α-MgCl2 [R-3m] by r²SCAN+D3(BJ)-ATM → K0 23 GPa
InGaAl2N4 [Cm, #8], +2.4% uniaxial strain along [010], other dimensions held by DFT (PBEsol) → average nearest-neighbor distance ⟨dNN⟩ 1.941 Å, shortest Ga nearest-neighbour distance 1.933 Å, maximum first-shell bond length around gallium 2.021 Å